GGA-PBE predicts that normal spinel magnesium orthostannate has an arithmetic mean of the Voigt and Reuss shear moduli of 64.56 GPa, a polycrystalline Young's modulus (Hill) of 167.1 GPa, a C11 of 183.8 GPa, a C12 of 110.6 GPa, a C44 of 94.44 GPa and a ν_H of 0.294.
MACE-MPA-0 (machine-learned potential) predicts that hexagonal VMo₃N₄ (space group P6₃/mmc) has an arithmetic mean of the Voigt and Reuss shear moduli of 172.8 GPa, a polycrystalline Young's modulus (Hill) of 449.9 GPa, a C11 of 574.6 GPa, a C12 of 250.6 GPa, a C13 of 264.3 GPa and a C33 of 711.8 GPa.
PBE+D3 predicts that CuAu-ordered InGaP2 (space group P-4m2) has an arithmetic mean of the Voigt and Reuss shear moduli of 38.48 GPa, a polycrystalline Young's modulus (Hill) of 97.35 GPa, an alloy formation enthalpy from the F4̄3m parent compounds InP and GaP of 23.84 meV atom⁻¹, a ν_H of 0.265, a longitudinal wave velocity of the polycrystalline aggregate of 5.259 km s⁻¹ and a transverse acoustic velocity v_T in polycrystalline form of 2.974 km s⁻¹.
PET-OMAD-S (machine-learned potential) gives trigonal ordered CsZn₀.₅Cd₀.₅Cl₁.₅Br₁.₅ (space group P3m1) an arithmetic mean of the Voigt and Reuss shear moduli of 5.03 GPa, a polycrystalline Young's modulus (Hill) of 13.44 GPa, a maximum zone-centre vibrational frequency of the computational cell of 244.8 1/cm and an alloy formation enthalpy from the P6̄m2 parent compounds Cs₂Cd₂Cl₃Br₃ and Cs₂Zn₂Cl₃Br₃ of 3.240 meV atom⁻¹.
SevenNet-l3i5 (machine-learned potential) predicts that orthorhombic Ir₆Pt (space group Immm) has an arithmetic mean of the Voigt and Reuss shear moduli of 106.8 GPa and a polycrystalline Young's modulus (Hill) of 289.4 GPa.
PET-OMat-S (machine-learned potential) predicts that monoclinic TiMo₂ (space group P2₁/m) has an arithmetic mean of the Voigt and Reuss shear moduli of 61.70 GPa and a polycrystalline Young's modulus (Hill) of 166.9 GPa.
MACE-MPA-0+D3(BJ) (machine-learned potential) predicts that sinoite (disilicon dinitride oxide) has an arithmetic mean of the Voigt and Reuss shear moduli of 90.60 GPa and a polycrystalline Young's modulus (Hill) of 209.0 GPa. Measurements on it find a shear modulus of 100 GPa (ceramic, 99.6% dense) and a Young's modulus of 220 GPa (ceramic, hot-pressed).
LDA predicts that Ge2TeSe (space group Pm) has an arithmetic mean of the Voigt and Reuss shear moduli of 31.50 GPa, a polycrystalline Young's modulus (Hill) of 77.31 GPa, an alloy formation enthalpy from the R3m parent compounds GeTe and GeSe of 26.34 meV atom⁻¹, a ν_H of 0.227, a longitudinal wave velocity of the polycrystalline aggregate of 3.828 km s⁻¹ and a transverse acoustic velocity v_T in polycrystalline form of 2.274 km s⁻¹.